[HISS] monoclinic hafnium oxide, interstitial C atom (Cᵢ), spin state with total moment 0 μB for defect charge 0 and 1 μB for defect charge -1, metastable form of the defect at charge 0 (remark: a lower electronic state was found; one charge is never the lowest (negative U); such values missed their lab check): reorganisation energy λ for q = 0, starting at the q = -1 equilibrium geometry = 1.63 eV, mean number of phonons emitted (Huang–Rhys factor) on relaxing in charge state 0 from the charge -1 geometry = 45, effective vibrational energy ħΩ of the charge 0 state along the 0/-1 configuration coordinate = 33 meV, reorganisation energy λ for q = -1, starting at the q = 0 equilibrium geometry = 1.53 eV, mean number of phonons emitted (Huang–Rhys factor) on relaxing in charge state -1 from the charge 0 geometry = 39, effective vibrational energy ħΩ of the charge -1 state along the 0/-1 configuration coordinate = 35 meV